Calculated properties

Q: What does r²SCAN + Boltzmann transport give for Zr<sub>4</sub>Al<sub>3</sub> (P6/mmm) (10-10) plane, Zr-terminated, no roughness or adsorbates (cleaved so that the top layer lies 0.79 Å above the next layer, (Al), 1×1 cell) (remark: this method missed its lab check on pure metals)?
A: The diffuseness 1 - p of electron scattering (share of drift momentum lost, 0 if specular) is 0.206, the added resistivity times thickness per surface of a thick film (averaged over current directions) is 5.54 μΩ cm nm, the added resistivity times thickness per surface of a thick film (current along [0001]) is 0.96 μΩ cm nm, the added resistivity times thickness per surface of a thick film (current along [1-210]) is 10.12 μΩ cm nm, the diffuseness 1 - p of electron scattering (share of drift momentum lost, 0 if specular) (before relaxation) is 0.172 and the added resistivity times thickness per surface of a thick film (if it were fully diffuse) is 26.85 μΩ cm nm.

Task: estimate the PBEsol + Boltzmann transport result for F/RuAl(100) (CsCl type, Al termination, 1 adatom/cell) (slab cell with in-plane area A = 142 Å^2) (remark: the same calculation in r2SCAN missed its lab check on pure metals; a wider cell would probably scatter more).
Answer: diffuseness 1 - p of electron scattering (share of drift momentum lost, 0 if specular) 0.022, added resistivity times thickness per surface of a thick film 0.19 μΩ cm nm, diffuse-scattering cross-section per defect 1.3 Å² and rise in resistivity times thickness over the clean surface's, scaled to one defect per nm² 0.11 μΩ cm nm

Q: What does PBEsol + SOC + Boltzmann transport give for fcc Ir(110) with 15.1 × 10¹⁴ O atoms/cm², randomly deposited and annealed (ensemble average over 2 supercells, each 125 Å² in surface area) (remark: the same calculation in r2SCAN missed its lab check)?
A: The diffuseness 1 - p of electron scattering (share of drift momentum lost, 0 if specular) is 0.887, the added resistivity times thickness per surface of a thick film (averaged over current directions) is 6.52 μΩ cm nm, the added resistivity times thickness per surface of a thick film (current along [1-10]) is 5.27 μΩ cm nm and the added resistivity times thickness per surface of a thick film (current along [001]) is 7.77 μΩ cm nm.

Q: What does r²SCAN + Boltzmann transport give for hcp Ru(10-11) with a flat, clean surface (cut with its top layer 1.71 Å above the next, primitive surface cell) (remark: this method missed its lab check)?
A: The diffuseness 1 - p of electron scattering (share of drift momentum lost, 0 if specular) is 0.435, the added resistivity times thickness per surface of a thick film (averaged over current directions) is 3.92 μΩ cm nm, the added resistivity times thickness per surface of a thick film (current along [1-210]) is 3.68 μΩ cm nm, the added resistivity times thickness per surface of a thick film (current along [10-1-2]) is 4.16 μΩ cm nm, the diffuseness 1 - p of electron scattering (share of drift momentum lost, 0 if specular) (before relaxation) is 0.470 and the added resistivity times thickness per surface of a thick film (if it were fully diffuse) is 9.01 μΩ cm nm.